Computed values

Na3SbS4 in No. 217, at p = 1 GPa / GLLB-SC / directionally averaged hole effective mass (harmonic mean) 1.048 m₀